Task: estimate the r2SCAN+rVV10 with HSE06 band edges + a hydrogenic model with r2SCAN's band mass result for an Au interstitial (Au_i) in galena (PbS) (dopant-favourable growth limit, μ_Au − μ_Au(elemental) = 0 eV) (remark: a lower state may be missing; not checked against measurements).
Answer: E_form at the VBM (q = 0) 1.96 eV

Q: What does PBEsol on HSE06 geometries give for an O vacancy with added F (charge +1; at the Si0.75Ge0.25/SiO2 interface at the channel's upper face; nearest its centre are F at 0.0 Å, Si at 1.8 Å and Si at 1.8 Å) in a stack of HfO2/SiO2 on Si0.75Ge0.25(001) strained to Si (remark: atoms' shifts narrowly missed their lab check; one small model of the interface; the alloy is an ordered stand-in)?
A: The defect-induced initial-state Si 2p core-level shift for one atom 3.7 Å from the defect center is 0.36 eV, the defect-induced initial-state Ge 2p core-level shift for one atom 3.7 Å from the defect center is 0.36 eV, the defect-induced initial-state Si 2p core-level shift for one atom 3.8 Å from the defect center is 0.35 eV, the defect-induced initial-state O 1s core-level shift for one atom 3.8 Å from the defect center is 0.30 eV, the mean defect-induced chemical shift of the oxygen 1s binding energy (initial state, 3 atoms at 3.9 Å from the defect centre) is 0.23 eV and the mean defect-induced chemical shift of the silicon 2p binding energy (initial state, 2 atoms at 4.2 Å from the defect centre) is 0.28 eV.

Task: estimate the HSE06 on r2SCAN geometries result for an O atom (bonded to 1 In, 1 Ga and 1 Zn; to 1 In, 2 Ga and 1 Zn without the defect; 3.03 Å from the defect) at an O vacancy (charge +2; the missing O was bonded to 1 In, 2 Ga and 1 Zn; nearest metals In at 2.0 Å, Ga at 2.0 Å, Zn at 2.2 Å, Ga at 2.4 Å and Ga at 3.4 Å) in amorphous InGaZnO_x (In/Ga/Zn molar ratio 2/3/1) (remark: such values missed their lab check; a learned potential made the glass; includes a lasting rearrangement of the glass).
Answer: C_Q (e²qQ/h) of ¹⁷O 4.01 MHz

Task: estimate the r2SCAN meta-GGA result for α-Ga2O3 (R-3c) with Ce on 1.56% of the Ga sites (6.5×10²⁰ cm⁻³) (periodic array of neutral dopants, at the undoped r2SCAN lattice, no spin-orbit coupling) (remark: not checked against measurements; dopant states pin the Fermi level, so the carrier count is an estimate).
Answer: calculated mean energy of the in-gap dopant band (majority spin, VBM = 0) 0.09 eV, calculated bottom of the majority-spin impurity band in the band gap, measured from the valence band maximum 0.07 eV, calculated upper edge of the majority-spin impurity band in the gap, measured from the valence band maximum 0.11 eV, occupancy of the majority-spin in-gap impurity band 100 %, Ce character of the majority-spin in-gap impurity band 6 % and combined contribution of the sites adjacent to the Ce dopant to the spin-majority defect band in the gap 42 %

Task: estimate the r2SCAN meta-GGA result for C on O's site next to Ga on In's site in bixbyite In2O3 in Ia-3 (in its lowest form at each charge) (remark: not checked against measurements).
Answer: relaxation volume at charge +3, Fermi level at the top of the valence band 17.8 Å3 and relaxation volume for q = +3, EF at the CBM 34.0 Å3

Task: estimate the rev-vdW-DF2 result for the surface reaction N2H4* → NH2NH* + H* over Ir(111) at a Me-amd coverage of 2.5 per nm² (1.61 nm² cell, Me-amd: N,N'-dimethylacetamidinate) (remark: this method missed its lab check on clean surfaces' barriers; any barrier to entering the layer is left out).
Answer: Ea,app (from the gas-phase reactant) -0.57 eV

Task: estimate the HSE06 hybrid DFT result for F migration by the vacancy mechanism in cubic Sc2O3 in Ia-3 (path: the lowest for long-range travel, on O's site, paired with a vacancy of O, charge +1) (remark: a rival form or path lies close; not checked against measurements).
Answer: lowest principal value of the migration dipole tensor, P_saddle − ⟨P_ground⟩ with the ground state averaged over its orientations (positive when it dilates the lattice) -2.0 eV, intermediate principal value of the saddle-point elastic dipole tensor relative to the orientation-averaged ground state (positive = expansive) 2.0 eV and largest principal value of the saddle-point elastic dipole tensor relative to the orientationally averaged ground-state dipole tensor (positive for lattice expansion) 8.4 eV

Task: estimate the r2SCAN molecular dynamics result for the recoil ejection of OH from the surface of hydroxylated MgO(111), with 13.1 bridging OH per nm² (kick along the outward normal to the group OH as a whole, which has 3 O-Mg bonds to the surface and whose O lies 0.96 Å below the highest atom, 0.91 nm² cell at 0 K) (remark: not checked against measurements; the fragment may still share charge with the slab where its flight was stopped; the threshold for a recoil of one of its atoms alone could be quite different).
Answer: energy threshold for recoil-induced ejection (E_thr) 6.82 eV and threshold recoil energy / frozen-atom removal energy 1.14